Calculated properties

With r²SCAN, we obtain for V5Ru [Cmmm] a formation energy from the elements of -0.24 eV/atom.